monoclinic ordered Sn0.5Ge0.25Si0.25 [C2/c, monoclinic] was studied in r2SCAN, where its volume equals 29 Å³ per atom.
triclinic TiNb2O4 [P-1, triclinic] was studied in r2SCAN+U, where its volume equals 12 Å³ per atom.